Task: estimate the r2SCAN+rVV10 result for a surface Ru atom (bonded to 9 Ru, and to C and S of the adsorbate; 0.2 Å above the adsorbate-free surface's top heavy atom) beside reacted thiophene (rearranged) on bare Ru(0001) (coverage 0.99 per nm²) (remark: other products may be lower).
Answer: shortest bond length Ru-Ru 2.66 Å, longest bond length Ru-Ru 2.83 Å, bond length Ru-C (to the adsorbate) 2.05 Å and bond length Ru-S (to the adsorbate) 2.35 Å